Calculated properties

When CuGe₂Y₂ (C2/m, monoclinic) is calculated with r2SCAN, the states at the Fermi level per eV per atom of its element (Y 4d) is 0.67, the states at the Fermi level per eV per atom of its element (Cu 3d) is 0.099, the states at the Fermi level per eV per atom of its element (Ge 4s) is 0.026 and the states at the Fermi level per eV per atom of its element (Ge 4p) is 0.23.
When Am₃Si₄ (Immm, orthorhombic) is calculated with r2SCAN, the states at the Fermi level per eV per atom of its element (Am 6d) is 0.50, the states at the Fermi level per eV per atom of its element (Am 5f) is 0.64 and the states at the Fermi level per eV per atom of its element (Si 3p) is 0.15.